DFT results

Task: estimate the DFT (r2SCAN) result for the (110) surface of Sc4GeTe4 in C2/m (15.1 Å film).
Answer: average nearest-neighbor distance 2.753 Å, film thickness measured between the outermost atomic centers 15.29 Å and minimum distance between any two atoms 2.523 Å

Q: What does DFT-PBEsol give for Sn2PbGe2STe4 in P1, #1?
A: The energy at which optical absorption first reaches 10 per micrometre is 0.801 eV, the R(589 nm) is 68.61 %, the refractive index at a wavelength of 589 nm is 3.912, the extinction coefficient at 589 nm is 5.072, the refractive index at a wavelength of 193 nm is 1.239 and the extinction coefficient at 193 nm is 1.942.